Simulation summary

Crystal; Space group; Functional; Formation energy [eV/atom]
Be1 Cd4 S1 Se4; Imm2; r2SCAN meta-GGA; -0.76
Al1 Ba1 Pd1 Si2; I-4m2; r2SCAN meta-GGA; -0.55